Computed values

We ran r²SCAN+D3(BJ) on a sheet of GaTeCl [Pnnm] (1 layer) and found that its EA is 4.1 eV. We ran PBE+D3(BJ) on a 2D sheet of MoTaS$_2$Se$_2$ [Cm] (thickness 1 layer) and found that its formation energy from the elements is -0.8 eV atom⁻¹. When Al$_4$PAs$_3$ [Amm2] is calculated with HSE06, the calculated largest energy gap near the Fermi level is 2.019 eV and the calculated electronic gap between occupied and empty levels is 2.019 eV. When a 2D sheet of α-platinum(IV) oxide [P-3m1] (2 ML) is calculated with HSE06@PBE, the E$_{vac}$ − E$_{VBM}$ is 8.0 eV. When Ga$_5$P$_3$As$_2$ [R3m] is calculated with r2SCAN, the volume is 21 Å³/atom. When BiPtSb [R3] is calculated with r2SCAN, the formation energy from the elements is -0.4 eV atom⁻¹. When a 2D sheet of Janus SnSSe (2 ML) is calculated with LDA, the electron band mass is 0.32 m0. We ran BLYP+D3(BJ) on a neutral S vacancy in zinc-blende ZnS [F-43m] (32-atom cell, Zn-rich) (remark: doubtful: it includes the strain energy of another functional's geometry) and found that its defect formation enthalpy ΔH$_f$ is 2.1 eV. When AlGaSiO$_5$ [Pc] is calculated with r2SCAN, the electron band mass is 0.42 m0. We ran LDA on a (110) thin film of indium(III) arsenide (roughly 13 Å in thickness, outermost As sites occupied by Sb) and found that its EA is 4.4 eV. When In2BrI [Amm2] is calculated with HSE06@PBE, the calculated E$_{gap}$ is 1.5 eV. When a sheet of NiP2SnSe6 [C2] (2 layers) is calculated with rev-vdW-DF2, the largest on-site spin moment is 1.012 μ_B. We ran PBEsol on the (10-10) surface of Sn3SSe2 [P-3m1] (10.8 Å film) and found that its E$_{vac}$ − E$_{VBM}$ is 4.5 eV. When the (100) Co$_2$CaP$_2$ surface [I4/mmm] (7.6 Å thick film) is calculated with LDA, the density of states N(E) averaged over approximately E$_F$ ± 0.2 eV is 0.537 states/eV per atom and the largest on-site spin moment is 0.000 μ_B. When the (10-11) Ni$_4$Pd surface [R-3m] (6.7 Å thick film) is calculated with PBE, the surface energy is 1.9 J m⁻². We ran AM05 on a Ga-for-Al substitution ($\mathrm{Ga_{Al}}$) (site 5 of 6) in Al$_3$CoTi$_2$ [Pmm2] (dopant: Ga, 8.33%) and found that its density of states N(E) averaged over approximately E$_F$ ± 0.4 eV is 0.815 states/eV per atom and its spin polarization around the Fermi energy is -0.30 %. When Cs3KPb2O6 [Pm] is calculated with LDA, the calculated E$_{gap}$ is 1.4 eV. We ran PBEsol on the (100) osmium dioxide surface [P4$_2$/mnm] (11.2 Å thick film) and found that its surface energy is 2.0 J m⁻². We ran LDA on a (110) film of WGeSi (about 14 Å thick, with Pt for the outermost Ge) and found that its electron work function is 5.3 eV. We ran PBEsol on a neutral Pt vacancy in a sheet of PtS2 (under +2% of biaxial strain in its plane, 36-atom cell) and found that its distance between the outermost atomic planes is 3.318 Å, its average outward movement of the atoms coordinating the defect site is -0.117 Å and its maximum host-atom displacement Δr$_{max}$ is 0.598 Å. When a neutral vacant Si site ($\mathrm{Va_{Si}}$) (site 6 of 6) in Ge$_2$Si$_3$ [R3m] (40-atom cell, Ge-rich growth conditions) is calculated with r2SCAN (remark: doubtful: it includes the strain energy of another functional's geometry), the defect formation enthalpy ΔH$_f$ is 2.9 eV. We ran HSE06@PBE on the (001) surface of GeSiO4 [P21] (7.1 Å film) and found that its EA is 4.9 eV. When the (10-11) α-gallium(III) oxide surface [R-3c] (8.3 Å thick film) is calculated with PBEsol, the mean nearest-neighbour distance is 1.849 Å, the slab thickness between the outermost nuclei is 8.082 Å and the minimum nearest-neighbour distance is 1.790 Å. We ran PBEsol on a neutral vacant O site ($\mathrm{Va_{O}}$) in O3-sodium cobalt oxide (28 atoms per supercell, pure elements as reference) and found that its defect formation enthalpy ΔH$_f$ is 3.6 eV.